Simulation summary

Calculations on trigonal Ga2Al2N3As in P3m1, no. 156 (at 10 GPa) with r2SCAN meta-GGA yield a volume of 12.4 Å³/atom. Calculations on orthorhombic K3CuO2 in Ibam, no. 72 with r2SCAN+D3(BJ) yield an electron effective mass of 0.80 m_e.